Calculated properties

triclinic Ag$_2$HgGeTeSSe$_2$ (P1) was studied in SCAN+rVV10 (remark: doubtful: it includes the strain energy of another functional's geometry), where its enthalpy of mixing ΔH$_{mix}$ from the C2 end members Ag$_2$HgGeS$_2$Se$_2$ and Ag$_2$HgGeTe$_2$Se$_2$ equals 6.540 meV atom⁻¹. Within HSE06 hybrid DFT, triclinic Ag$_4$Hg$_2$Ge$_2$TeS$_3$Se$_4$ (P1) (remark: doubtful: it includes the strain energy of another functional's geometry) is found to have an enthalpy of mixing ΔH$_{mix}$ from the C2 end members Ag$_2$HgGeS$_2$Se$_2$ and Ag$_2$HgGeTe$_2$Se$_2$ of 10.60 meV atom⁻¹.